First-principles data

1. amorphous 10:1:1 indium-gallium-zinc oxide, In atom (with a share of the trapped electrons; neighbours O at 2.06, 2.16, 2.18 and 2.43 Å; nearest metal In at 2.85 Å; 2.09 Å from the defect) at an O vacancy holding one H (charge -1; as H on metal; the missing O was bonded to 3 In and 1 Zn; nearest metals In at 2.1 Å, In at 2.1 Å, Zn at 2.2 Å, In at 2.6 Å and Zn at 3.7 Å): r2SCAN ΔSCF (remark: not checked against measurements; a learned potential made the glass; it may ionize in a larger cell; metals trap two of the electrons, and in HSE06 such forms are almost never as stable as charge +1; without the cell's charged background, about 0.2 eV higher per unit of positive charge) core-level In 3d binding-energy shift (relative to its element's mean in the defect-free film) -0.32 eV
2. amorphous 2:3:1 indium-gallium-zinc oxide, In atom (neighbours O at 2.09, 2.13, 2.16 and 2.45 Å; H at 1.74 Å; nearest metal Zn at 3.29 Å; 1.74 Å from the defect) at interstitial H (charge -1; as H on metal; nearest metals In at 1.7 Å, Zn at 2.7 Å, Zn at 2.9 Å, Ga at 3.3 Å and Ga at 3.8 Å): HSE06 ΔSCF on r2SCAN geometries (remark: not checked against measurements; a learned potential made the glass; usually not the lowest form at this charge; includes a lasting rearrangement of the glass; without the cell's charged background, about 0.2 eV higher per unit of positive charge) core-level In 3d binding-energy shift (relative to its element's mean in the defect-free film) -0.14 eV
3. amorphous 1:1:4 indium-gallium-zinc oxide, In atom (with a share of the trapped electrons; neighbours O at 2.16, 2.20, 2.29, 2.40 and 2.55 Å; nearest metal Zn at 2.65 Å; 5.23 Å from the defect) at interstitial H (charge -1; as a hydroxyl; nearest metals Ga at 2.4 Å, Ga at 2.6 Å, Ga at 2.6 Å, Zn at 2.7 Å and Zn at 2.8 Å): LAK ΔSCF on r2SCAN geometries (remark: not checked against measurements; a learned potential made the glass; it may ionize in a larger cell; metals trap two of the electrons, and in HSE06 such forms are almost never as stable as charge +1; includes a lasting rearrangement of the glass; without the cell's charged background, about 0.2 eV higher per unit of positive charge) core-level In 3d binding-energy shift (relative to its element's mean in the defect-free film) -0.76 eV
4. amorphous In-Ga-Zn oxide (In:Ga:Zn = 3:1:2), In atom (with a share of the trapped electrons; neighbours O at 2.03, 2.13, 2.13, 2.30 and 2.40 Å; nearest metal In at 2.90 Å; 2.17 Å from the defect) at an O vacancy (charge 0; the missing O was bonded to 4 In; nearest metals In at 2.0 Å, In at 2.1 Å, In at 2.2 Å, In at 2.6 Å and Ga at 3.5 Å): LAK ΔSCF on r2SCAN geometries (remark: not checked against measurements; a learned potential made the glass; includes a lasting rearrangement of the glass) core-level In 3d binding-energy shift (relative to its element's mean in the defect-free film) -0.46 eV
5. amorphous In-Ga oxide (In:Ga = 2:1), In atom (neighbours O at 2.16, 2.19, 2.24, 2.24 and 2.29 Å; H at 1.89 Å; nearest metal In at 3.29 Å; 1.89 Å from the defect) at an O vacancy holding one H (charge +1; as H on metal; the missing O was bonded to 4 In; nearest metals In at 2.0 Å, In at 2.2 Å, In at 2.3 Å, In at 2.6 Å and In at 3.6 Å): r2SCAN ΔSCF (remark: not checked against measurements; a learned potential made the glass; without the cell's charged background, about 0.2 eV higher per unit of positive charge) core-level In 3d binding-energy shift (relative to its element's mean in the defect-free film) 0.09 eV
6. amorphous In-Ga-Zn oxide (In:Ga:Zn = 3:1:1), In atom (neighbours O at 2.07, 2.12, 2.19, 2.26, 2.29 and 2.35 Å; nearest metal Zn at 3.17 Å), defect-free, quenched sample 7: r2SCAN ΔSCF (remark: not checked against measurements; a learned potential made the glass) core-level In 3d binding-energy shift (relative to its element's mean in the defect-free film) -0.10 eV
7. amorphous In-Ga oxide (In:Ga = 1:2), In atom (with a share of the trapped electrons; neighbours O at 2.14, 2.15, 2.18 and 2.32 Å; nearest metal Ga at 2.68 Å; 4.67 Å from the defect) at an O vacancy holding one H (charge -1; as H on metal; the missing O was bonded to 3 Ga; nearest metals Ga at 2.0 Å, Ga at 2.0 Å, Ga at 2.6 Å, In at 3.2 Å and Ga at 3.3 Å): r2SCAN ΔSCF (remark: not checked against measurements; a learned potential made the glass; metals trap two of the electrons, and in HSE06 such forms are almost never as stable as charge +1; without the cell's charged background, about 0.2 eV higher per unit of positive charge) core-level In 3d binding-energy shift (relative to its element's mean in the defect-free film) -0.66 eV
8. amorphous In-Zn oxide (In:Zn = 1:1), nearest metal to an H on metal at an O vacancy holding one H (charge -1; with two electrons trapped on metals): r2SCAN ΔSCF (remark: not checked against measurements; a learned potential made the glass; without the cell's charged background, about 0.2 eV higher per unit of positive charge; most sites may ionize in a larger cell; some sites aren't minima in HSE06; most sites are probably less stable than at charge +1) core-level In 3d binding-energy shift (relative to its element's mean in the defect-free film, mean over 5 sites where that is In) 0.01 eV, core-level In 3d binding-energy shift (relative to its element's mean in the defect-free film, lowest of 5 sites where that is In) -0.28 eV, core-level In 3d binding-energy shift (relative to its element's mean in the defect-free film, highest of 5 sites where that is In) 0.52 eV, core-level Zn 2p binding-energy shift (relative to its element's mean in the defect-free film, mean over 12 sites where that is Zn) 0.17 eV, core-level Zn 2p binding-energy shift (relative to its element's mean in the defect-free film, lowest of 12 sites where that is Zn) -0.40 eV, core-level Zn 2p binding-energy shift (relative to its element's mean in the defect-free film, highest of 12 sites where that is Zn) 0.62 eV
9. amorphous In-Ga-Zn oxide (In:Ga:Zn = 4:2:3), In atom (with a share of the trapped electrons; neighbours O at 2.14, 2.15 and 2.24 Å; nearest metal Zn at 2.52 Å; 1.83 Å from the defect) at an O vacancy with one H 2.7 Å away (charge -1; as H on metal; the missing O was bonded to 1 In, 1 Ga and 1 Zn; the metals nearest to the vacant site are Zn at 1.8 Å, In at 1.8 Å, In at 2.8 Å, In at 2.9 Å and Ga at 3.1 Å): HSE06 ΔSCF on r2SCAN geometries (remark: not checked against measurements; a learned potential made the glass; metals trap two of the electrons, and in HSE06 such forms are almost never as stable as charge +1; without the cell's charged background, about 0.2 eV higher per unit of positive charge) core-level In 3d binding-energy shift (relative to its element's mean in the defect-free film) -0.53 eV
10. amorphous 4:1:1 indium-gallium-zinc oxide, In atom (with a share of the trapped electrons; neighbours O at 2.13, 2.18, 2.19, 2.28 and 2.36 Å; nearest metal In at 2.92 Å; 2.16 Å from the defect) at an O vacancy (charge 0; the missing O was bonded to 4 In; nearest metals In at 1.9 Å, In at 2.2 Å, In at 2.3 Å, In at 2.7 Å and In at 3.9 Å): HSE06 ΔSCF on r2SCAN geometries (remark: not checked against measurements; a learned potential made the glass) core-level In 3d binding-energy shift (relative to its element's mean in the defect-free film) -0.27 eV
11. amorphous In-Zn oxide (In:Zn = 2:1), In atom (with a share of the trapped electrons; neighbours O at 2.08, 2.09, 2.13 and 2.33 Å; nearest metal In at 2.89 Å; 1.95 Å from the defect) at an O vacancy with one H 3.3 Å away (charge -1; as H on metal; the missing O was bonded to 3 In and 1 Zn; the metals nearest to the vacant site are In at 1.8 Å, In at 1.9 Å, In at 2.0 Å, In at 3.4 Å and In at 3.5 Å): HSE06 ΔSCF on r2SCAN geometries (remark: not checked against measurements; a learned potential made the glass; metals trap two of the electrons, and in HSE06 such forms are almost never as stable as charge +1; without the cell's charged background, about 0.2 eV higher per unit of positive charge) core-level In 3d binding-energy shift (relative to its element's mean in the defect-free film) -0.34 eV
12. amorphous 2:1:1 indium-gallium-zinc oxide, metal with a share of the trapped electrons at an O vacancy (charge 0): r2SCAN ΔSCF (remark: not checked against measurements; a learned potential made the glass; some sites may ionize in a larger cell; some sites include a lasting rearrangement of the glass) core-level In 3d binding-energy shift (relative to its element's mean in the defect-free film, mean over 35 sites where that is In) -0.28 eV, core-level In 3d binding-energy shift (relative to its element's mean in the defect-free film, lowest of 35 sites where that is In) -0.88 eV, core-level In 3d binding-energy shift (relative to its element's mean in the defect-free film, highest of 35 sites where that is In) 0.15 eV, scatter (1σ) of the core-level In 3d binding-energy shift (over 35 sites where that is In) 0.25 eV, core-level In 3d binding-energy shift (relative to its element's mean in the defect-free film, mean over the 20 sites where it's bonded to 4 O) -0.23 eV